Computed values

crystal	symmetry	system	method	mean screening shift of P 2p3/2 [eV]
orthorhombic NiSi3P4	Pmn21	element: P	r²SCAN	0.51